Calculated properties

monoclinic TiO(SO$_4$) (space group C2/c, no. 15) | r²SCAN shifted to the HSE06 gap | RI (long-wavelength limit) 1.93 | ε$_∞$ 3.72 | real part of the complex refractive index at 589 nm 1.99 | birefringence in the long-wavelength limit 0.193 | birefringence Δn at 589 nm 0.225 | Abbe no. 21
orthorhombic CaAuSi (space group Imm2, no. 44) | r2SCAN meta-GGA | reflectance dip wavelength 460 nm | reflectivity at the dip wavelength 41 %